DFT results

Q: What does rev-vdW-DF2 give for the NO-covered Al/Cu-terminated θ-CuAl2(101) surface (1.41 nm² cell) (remark: the surface itself rearranges; at best metastable in rev-vdW-DF2)?
A: The work function Φ at 2.8 nm⁻² is 4.76 eV, the average net Bader charge on each adsorbate at 2.8 nm^-2 is -2.48 e, the work function Φ at 7.1 nm⁻² is 5.28 eV, the average net Bader charge on each adsorbate at 7.1 nm^-2 is -2.16 e, the work function Φ at 8.5 nm⁻² is 5.78 eV and the average net Bader charge on each adsorbate at 8.5 nm^-2 is -1.87 e.

Task: estimate the r2SCAN+rVV10 result for one Ca atom on free-standing graphene with a divacancy whose 4 rim atoms are replaced by N and O in turn (where it lands, in a periodic sheet of 70 atoms).
Answer: adatom-side work function 2.92 eV

Task: estimate the rev-vdW-DF2 result for an adlayer of CHC on Ir(100) (1.19 nm² cell).
Answer: work function Φ at 0.8 nm⁻² 5.56 eV, average net Bader charge on each adsorbate at 0.8 nm^-2 -0.43 e, work function Φ at 3.4 nm⁻² 4.90 eV, average net Bader charge on each adsorbate at 3.4 nm^-2 -0.45 e, work function Φ at 5.0 nm⁻² 4.41 eV and average net Bader charge on each adsorbate at 5.0 nm^-2 -0.45 e

Q: What does PBEsol on rescaled r2SCAN geometries give for a free-standing 0.9 nm thick (100) film of HfN [Fm-3m] (4 atomic layers) (remark: this method missed its lab check on elements' work functions)?
A: The work function is 2.26 eV.